First-principles data

a shorted capacitor of polar (Pca21) ZrO2 (111) between Ru(0001) electrodes, 6 cation planes thick, hcp Ru strained to fit the film, abrupt single-domain model, polarization counted from cubic fluorite, with 1/2 F added for each outermost cation at its top interface by RPBE on r²SCAN+rVV10 geometries (remark: not checked against measurements) → energy difference between the polarities (polarized up minus down) -0.01 J/m²
short-circuited TiN(111)/ZrO2(001)/TiN(111) capacitor with a polar Pca2_1 film and Ti-terminated electrodes, 8 cation planes thick, rock-salt TiN strained to fit the film, abrupt single-domain model, polarization counted from cubic fluorite, with 1/2 O removed for each outermost cation at its top interface by r²SCAN+rVV10 (remark: not checked against measurements) → energy difference between the polarities (polarized up minus down) -0.01 J/m², voltage on the top electrode that makes both polarities equally stable (to first order) 0.01 V